Computed values

CsGdS₂ in No. 194 | r2SCAN+rVV10 | Gd quadrupolar coupling constant CQ (absolute value): 167 MHz | maximum gadolinium nuclear quadrupole resonance (NQR) frequency: 83.7 MHz | S-site Vzz: -0.069 ×10²¹ V/m² | EFG asymmetry parameter η at the S site: 0.16 | S quadrupolar coupling constant CQ (absolute value): 0.115 MHz | maximum sulfur nuclear quadrupole resonance (NQR) frequency: 0.058 MHz
SrRuO₄ in No. 88 | r²SCAN | ΔE to next VB (same spin): 0.06 eV
Sc₂CrRh₅B₂ in No. 127 | r²SCAN | interband ε2 at 0.5 eV: 66 | interband ε2 at 0.75 eV: 62 | interband ε2 at 1 eV: 34 | interband ε2 at 1.25 eV: 28 | interband ε2 at 1.5 eV: 27 | interband ε2 at 2 eV: 22
Nb₉WO₂₅ in No. 85 | r2SCAN+U | net magnetic moment μ: 0.03 μB/atom